Calculated properties

| compound | symmetry | method | smallest centre-to-centre separation of a waveguide pair at λ = 450 nm [nm] |
|---|---|---|---|
| Ti3Mg2Bi4PbO15 | P1, no. 1 | MPB, on r²SCAN with the gap of HSE06 | 582 |